Calculated properties

Crystal  Space group  Case  Functional  Elastic Debye temperature [K]
Hf4IrZn3  Pmmm  -  DFT-r2SCAN  247.0
Ag2AlGaS4  I-42m  -  DFT-PBEsol  272.7
Mg2Zn3S2Se3  Imm2  -  DFT-PBEsol  281.3
CaCrO4  Imma  -  PET-OMAD-S (machine-learned potential)  354.2
LiHg2AlSe4  I-4  -  DFT-PBEsol  181.8
ordered Mg0.5Cd0.5Se  P-4m2  -  DFT-PBEsol  204.3
Ca4SbS2Cl  I4/mmm  -  DFT-r2SCAN  358.8
Zr4WMn5  P4/mmm  on the lattice of Ti4WMn5  DFT-PBEsol  443.4